DFT results

DFT (r2SCAN) gives Pt2ZrIn [Fm-3m, #225] an interband ε2 (0.5 eV) of 90, an interband ε2 (0.75 eV) of 53, an interband ε2 (1 eV) of 23, an interband ε2 (1.25 eV) of 13, an interband ε2 (1.5 eV) of 8.0 and an interband ε2 (2 eV) of 8.2.

DFT (r2SCAN) predicts that Y2ZnS [Cmcm, #63] has an interband ε2 (3 eV) of 3.8 and an interband ε2 (5 eV) of 5.3.

DFT (r2SCAN) predicts that VRu2Rh5 [Fmm2, #42] has an interband ε2 (0.5 eV) of 159, an interband ε2 (0.75 eV) of 102, an interband ε2 (1 eV) of 83, an interband ε2 (1.25 eV) of 73, an interband ε2 (1.5 eV) of 62 and an interband ε2 (2 eV) of 46.

DFT (r2SCAN) predicts that Mo3NiRh4 [I4/mmm, #139] has an interband ε2 (3 eV) of 28 and an interband ε2 (5 eV) of 9.1.

DFT (r2SCAN) gives Zr2Rh2Al [Immm] an interband ε2 (3 eV) of 17 and an interband ε2 (5 eV) of 10.

DFT (r2SCAN) gives Hf4PN3 [P63/mmc, #194] an interband ε2 (0.5 eV) of 74, an interband ε2 (0.75 eV) of 68, an interband ε2 (1 eV) of 68, an interband ε2 (1.25 eV) of 49, an interband ε2 (1.5 eV) of 38 and an interband ε2 (2 eV) of 30.

DFT (r2SCAN) gives NbCoIrGa [I-4m2, #119] an interband ε2 (3 eV) of 24 and an interband ε2 (5 eV) of 10.

DFT (r2SCAN) predicts that HfTiGe [P-62m] has an interband ε2 (0.5 eV) of 51, an interband ε2 (0.75 eV) of 30, an interband ε2 (1 eV) of 26, an interband ε2 (1.25 eV) of 32, an interband ε2 (1.5 eV) of 37 and an interband ε2 (2 eV) of 20.

DFT (r2SCAN) gives Ca2PtGa2 [C2/m, #12] an interband ε2 (0.5 eV) of 69, an interband ε2 (0.75 eV) of 43, an interband ε2 (1 eV) of 31, an interband ε2 (1.25 eV) of 21, an interband ε2 (1.5 eV) of 16 and an interband ε2 (2 eV) of 14.

DFT (r2SCAN) predicts that CaNi4B4 [P42/n, #86] has an interband ε2 (3 eV) of 9.4 and an interband ε2 (5 eV) of 6.6.

DFT (r2SCAN) predicts that Nb4W3Rh [Pmmm, #47] has an interband ε2 (0.5 eV) of 101, an interband ε2 (0.75 eV) of 64, an interband ε2 (1 eV) of 58, an interband ε2 (1.25 eV) of 55, an interband ε2 (1.5 eV) of 50 and an interband ε2 (2 eV) of 28.

DFT (r2SCAN) predicts that Na2HgPb [Cmcm, #63] has an interband ε2 (0.5 eV) of 20, an interband ε2 (0.75 eV) of 46, an interband ε2 (1 eV) of 46, an interband ε2 (1.25 eV) of 40, an interband ε2 (1.5 eV) of 28 and an interband ε2 (2 eV) of 19.